Pd6TeS5 (R32) | DFT-LDA | density of states within about 0.4 eV of the Fermi level 0.583 states/eV per atom
InCu3O2 (Ibam), Cd substituting for In, 16.7% Cd | r2SCAN meta-GGA | density of states within about 0.4 eV of the Fermi level 0.188 states/eV per atom
In3AgAu12 (Amm2), neutral Ag_{In} (site 1 of 2), 32-atom supercell | HSE12s | density of states within about 0.4 eV of the Fermi level 0.253 states/eV per atom
Ti3ZrGe2 (I4mm), neutral V_{Zr}, 30-atom supercell | vdW-DF3-opt1 | density of states within about 0.4 eV of the Fermi level 1.072 states/eV per atom
IrLaCa2 (Pnma) | GGA-PBEsol | density of states within about 0.4 eV of the Fermi level 0.814 states/eV per atom
Pt5Rh3 (I4/mmm) | HISS | density of states within about 0.4 eV of the Fermi level 1.088 states/eV per atom
Pd3CaSi2 (Imm2) | HSE06 hybrid DFT | density of states within about 0.4 eV of the Fermi level 0.282 states/eV per atom
SrAg4In8 (C2/m), neutral Ag-on-In antisite (10-fold site), 26-atom cell | GGA-PBEsol | density of states within about 0.4 eV of the Fermi level 0.319 states/eV per atom